DFT results

HF over fluorinated β-Ga2O3(010) bearing F at 2.9 nm⁻² in terminal and 8.7 nm⁻² in bridging sites, molecular adsorption, coverage 0.73 nm⁻² by RPA@PBEsol//r2SCAN+rVV10 (remark: not checked against measurements; the surface is metastable, as it has a lower form) → E_ads (negative for stable adsorption) -1.11 eV
ferroelectric orthorhombic hafnium oxide, interstitial Ni (Ni_i) by r2SCAN with HSE06 band edges (remark: a lower state may be missing; less sure for a partly filled d or f shell; the host's gap may be too narrow) → trap level Et − Ev (2−/0) 4.87 eV, trap depth Ec − Et (2−/0) 1.22 eV
surface-bound CH on (10-11)-oriented hexagonal MoSi2 with silicon termination by RPBE//rev-vdW-DF2 (remark: the same calculation in rev-vdW-DF2 missed its lab check) → formation energy ΔEf with respect to gaseous CH4 and H2 1.36 eV
Ru(0001), with a quarter layer of O in hcp hollows (2×2), C atom (bonded to 3 H and C; one of 4 alike) of intact adsorbed SiH3(NiPr2), coverage 0.99 per nm² by r2SCAN on r2SCAN+rVV10 geometries (remark: at best metastable, as a reacted form is lower) → ground-state QTAIM charge of C 0.02 e, highest minus lowest initial-state C 1s core-level shift (CLS) among like atoms 0.16 eV